DFT results

DFT (PBEsol) predicts that Cd substituting for Ga in Y3NiIn2Ga3 (space group P31m) (1 in 9) has a substitution energy of 0.4 eV.